First-principles data

r2SCAN ΔSCF on HSE06 geometries gives an O atom (bonded to 2 Si at 1.59 to 1.60 Å with an angle of 147°; 5.8 Å into the amorphous SiO2 from the interface) in a stack of nitrided SiO2 on Si0.75Ge0.25(110) strained to Si (remark: atoms' shifts narrowly missed their lab check; one small model of the interface) a core-level O 1s binding-energy shift (relative to the mean line inside the amorphous SiO2) of -0.08 eV.
LDA predicts that (Al, Sc)-codoped Hf0.5Zr0.5O2 in the antipolar Pbca structure (6.25% and 6.25% cation substitution, respectively, with compensating vacancies at 3.12% of O sites) (stress-free, Hf14Zr14Al2Sc2O62 SQS supercell, one configuration) (remark: not checked against measurements; a more distorted form of the stress-free polar phase is lower) has an energy relative to the polar Pca21 phase of -13.8 meV per formula unit.
r²SCAN predicts that the (Ga_Si + O_i) complex in 4H-SiC (4H polytype, charge +1, Cs symmetry, local vibrational mode: the highest of 3, mainly a stretch of C-O) has a harmonic wavenumber of 1335 cm-1, a harmonic wavenumber (¹⁸O in place of ¹⁶O at the defect's O) of 1303 cm-1 and a harmonic wavenumber (¹³C in place of ¹²C at a C 1.31 Å from the defect's O) of 1306 cm-1.
rev-vdW-DF2 predicts that solid C12H28O4Si (SMILES CC(C)O[Si](OC(C)C)(OC(C)C)OC(C)C) (molecular crystal, SG I41/a, 2 f.u./primitive cell) (remark: this method missed its lab check on differences between like compounds; this functional's sublimation energies depend on the pseudopotentials) has a static sublimation energy (no vibrations) of 107.9 kJ/mol, a sublimation enthalpy at 298 K of 103.3 kJ/mol, an energy to separate the crystal into unrelaxed molecules of 113.4 kJ/mol and an energy change of a free molecule on relaxing from its shape in the crystal of -5.5 kJ/mol.
ωB97M-V/C-PCM//B3LYP-D4 gives the aqueous Si–O cleavage reaction between NH2OH (reacting at its O site) and Si(OSiH3)2(OH)-OSiH3 (a molecular model of SiO2) (plus 3 explicit H2O, etchant conc. 1 M, proceeding associatively) (remark: this method missed its lab check) a Gibbs energy of the reactant complex relative to the separated reactants (25 °C) of 32.8 kJ/mol, a Gibbs energy of the first transition state relative to the separated reactants (Si-O forms, 25 °C) of 50.6 kJ/mol, a Gibbs energy of the first intermediate relative to the separated reactants (adduct, 25 °C) of 37.1 kJ/mol, a Gibbs energy of the second intermediate relative to the separated reactants (adduct, 25 °C) of 93.7 kJ/mol and a Gibbs energy of the product complex relative to the separated reactants (25 °C) of 51.0 kJ/mol.
r2SCAN-D4//ωB97X-D3(BJ) predicts that the gas-phase dissociative electron attachment e⁻ + GaMe(NMe3) → Ga(NMe3) + CH3⁻ (remark: not checked against measurements) has a thermochemical threshold energy at 0 K of 2.55 eV.
LAK + Boltzmann transport with a constant mean free path predicts that Nb3Au2 intermetallic (I4/mmm, #139) (r2SCAN-optimized geometry) (remark: the same calculation in r2SCAN missed its lab check) has an ordinary weak-field Hall coefficient at 295 K (negative if electron-like) (field along a) of 1.45 ×10⁻¹⁰ m³/C, an ordinary weak-field Hall coefficient at 295 K (negative if electron-like) (field along c) of 1.83 ×10⁻¹⁰ m³/C and an ordinary weak-field Hall coefficient at 295 K (negative if electron-like) (averaged over directions) of 1.58 ×10⁻¹⁰ m³/C.
r²SCAN gives F_i in a-In-Ga-Zn-O (In:Ga:Zn = 10:1:1) (charge -1, as a fluoride ion, with F bonded to In at 2.24 Å, Zn at 2.40 Å, In at 2.51 Å, In at 2.64 Å) (remark: a learned potential made the glass) a highest harmonic wavenumber of the defect's atoms, with the host held of 283 cm-1 and a Bader charge of that F of -0.82 e.
PBEsol gives w-AlN:Y with Y at 16.7% of cation sites ((0001) film, in-plane biaxial strain +1%, a single quasi-random Al40Y8N48 configuration) (remark: not checked against measurements) a longitudinal sound speed along c at open circuit of 8.86 km/s.
CCSD(T)//ωB97X-D3(BJ) gives the gas-phase dissociative electron attachment e⁻ + EtSH → CH3CHSH + H⁻ (parent molecule: ethanethiol) (remark: not checked against measurements) a thermochemical threshold energy at 0 K of 3.25 eV.
r2SCAN-D4//ωB97X-D3(BJ) gives dissociative electron capture by CrF yielding Cr⁻ + F in the gas phase (remark: not checked against measurements) a thermochemical threshold energy at 0 K of 4.64 eV.
transition-state theory on optB88-vdW//r2SCAN+rVV10 gives the reaction [C5H7O2]* + Ru(EtCp)2 → EtCp* + [C5H7O2]Ru(EtCp) (Ru(EtCp)2 = bis(ethylcyclopentadienyl)ruthenium) at a full inhibitor layer of acetylacetone (enol) (bound by Hacac + NH2* → C5H7O2* + NH3; 3.4 per nm²), less one molecule per cell, on amorphous Si3N4 with 4.3 NH2 and 4.3 NH per nm² (1.16 nm² cell, gas at 10 Pa) (remark: not checked against measurements; from a constrained structure, not a true saddle; its edge-sharing tetrahedra may be unusually reactive; one patch of a glass that a learned potential made; the slab has a lower form; with estimated vibrations) a log10 of the rate constant of the reaction from the adsorbed state in s⁻¹ (250 °C) of -48.4.